DFT results

- MnFe3 [R-3m]: LAK calculated band gap 0.00 eV